First-principles data

[r2SCAN] CoPt₃Al₂ [P4mm, tetragonal], keeping the CoNi₃Al₂ lattice (remark: doubtful): near-EF spin polarization = -32.28 %, largest local spin magnetic moment μ_spin = 1.151 Bohr magnetons
[PBEsol] Hf₂TiVO₈ [Immm, orthorhombic]: near-EF spin polarization = 94.87 %, largest local spin magnetic moment μ_spin = 0.967 Bohr magnetons, energy relative to the ordered Imm2 structure = 15.54 meV/atom
[r2SCAN] CoCu4In [F-43m], +1.6% biaxial strain in the (001) plane, other dimensions held (remark: doubtful: the cells may be in different spin or electronic states, so their differences needn't come from the stated change): near-EF spin polarization = -54.56 %, largest local spin magnetic moment μ_spin = 1.950 Bohr magnetons, E(ε) − E(0) = -13.25 meV/atom, average in-plane stress (σxx + σyy)/2 (tensile > 0) = 3.045 GPa
[rev-vdW-DF2] Mn₆NiBi₂ [P6̄2m, hexagonal] (remark: doubtful): near-EF spin polarization = 29.06 %
[r²SCAN+rVV10] Sc4ZrFe5 [P4/mmm]: near-EF spin polarization = -59.99 %, largest local spin magnetic moment μ_spin = 2.688 Bohr magnetons
[r2SCAN] U₂OsC₂ [I4/mmm, tetragonal], +1.2% biaxial strain parallel to (001) (remark: doubtful): near-EF spin polarization = 60.57 %, E(ε) − E(0) = 5.342 meV/atom, average in-plane stress (σxx + σyy)/2 (tensile > 0) = 4.247 GPa
[rMS-RPBEl] AlCoF₆ [R3̄, rhombohedral]: near-EF spin polarization = -100 %, largest local spin magnetic moment μ_spin = 3.211 Bohr magnetons
[SOGGA] Fe₇InN₂ [P4/mmm, tetragonal]: near-EF spin polarization = -45.38 %, largest local spin magnetic moment μ_spin = 2.840 Bohr magnetons
[PBEsol] RhPt₅Ni₄ [P4/mmm, tetragonal]: near-EF spin polarization = -25.96 %, arithmetic mean of the Voigt and Reuss shear moduli = 104.7 GPa, VRH-averaged elastic modulus E = 276.3 GPa, single-crystal elastic constant C11 = 417.2 GPa, single-crystal elastic constant C12 = 172.4 GPa, single-crystal elastic constant C13 = 205.8 GPa
[PBEsol] WTi₃O₈ [Immm, orthorhombic], under biaxial strain of +2.4% in the (001) plane, other dimensions fixed: near-EF spin polarization = 19.96 %, largest local spin magnetic moment μ_spin = 0.422 Bohr magnetons
[HSE06] EuCa₆ [R3̄, rhombohedral], +2.4% biaxial strain parallel to (0001): near-EF spin polarization = 11.63 %, largest local spin magnetic moment μ_spin = 7.319 Bohr magnetons
[HSE06] MnWN₂ [P6₃/mmc, hexagonal] (remark: doubtful): near-EF spin polarization = 8.87 %
[MGGAC] FeCo₃Al₂ [P4/mmm, tetragonal], -0.5% [001] uniaxial strain (remark: doubtful): near-EF spin polarization = 30.42 %
[r2SCAN] SrEuPd4Sn4 [P4mm]: near-EF spin polarization = 40.02 %, largest local spin magnetic moment μ_spin = 6.488 Bohr magnetons
[LDA] SrAg₂IrF₈ [P2/m, monoclinic], keeping the BaAg₂IrF₈ lattice (remark: doubtful: the smearing may have much effect on the result): near-EF spin polarization = -5.84 %, largest local spin magnetic moment μ_spin = 0.139 Bohr magnetons
[r2SCAN] SrCaCoMoO₆ [P4₂/m, tetragonal] (remark: doubtful: two programs disagree under PBEsol): near-EF spin polarization = -96.69 %
[HSE06] Sr₂IrO₄ [I4/mmm, tetragonal]: near-EF spin polarization = -100 %, single-crystal elastic constant C13 = 76.29 GPa, single-crystal elastic constant C33 = 252.1 GPa, single-crystal elastic constant C44 = 63.34 GPa, largest local spin magnetic moment μ_spin = 0.550 Bohr magnetons [experiment: Sr2IrO4 (I41/acd): ordered moment 0.3 μB (for Ir)]
[BEEF-vdW] CsPrS₂ [R3̄m, rhombohedral]: near-EF spin polarization = 100 %
[PBEsol] CrPt₉Au₂ [P4/mmm, tetragonal]: near-EF spin polarization = 17.84 %
[MN15-L] CoAu3 [Pm-3m], on the lattice of CoPt3 (remark: doubtful): near-EF spin polarization = -53.58 %
[PBEsol] V₃FeCo₄ [I4/mmm, tetragonal] (remark: doubtful): near-EF spin polarization = -3.84 %
[r2SCAN] FeWS₂Se₂ [C2/m, monoclinic], keeping the SnWS₂Se₂ lattice (remark: doubtful): near-EF spin polarization = -22.55 %
[HSE06] Y₂Co₆Al₃B [P6̄m2, hexagonal], -2% [0001] uniaxial strain (remark: doubtful): near-EF spin polarization = 49.63 %, E(ε) − E(0) = 3.006 meV/atom, uniaxial stress (+ tensile, − compressive) = -2.889 GPa
[rev-vdW-DF2] Ta₂WVTe₈ [P3m1, trigonal], -1.6% biaxial strain parallel to (0001): near-EF spin polarization = -3.43 %, largest local spin magnetic moment μ_spin = 0.855 Bohr magnetons, average in-plane stress (σxx + σyy)/2 (tensile > 0) = -2.138 GPa